Calculated properties

[r2SCAN molecular dynamics] bare Si(100) p(2x2) slab with tilted dimers, one impact of a neutral 25 eV C atom, normal incidence, impact line 1.79 Å from a top Si atom and 0.84 Å from another Si atom 1.4 Å below the top, slab at 0 K, at peak force on the projectile (remark: one trajectory, not a mean): force F exerted on the projectile = 59.7 eV/Å, internuclear distance between the projectile and the closest Si atom = 1.21 Å, vertical distance of the projectile below the host's top atom (negative above it) = 0.66 Å, projectile kinetic energy = 15.45 eV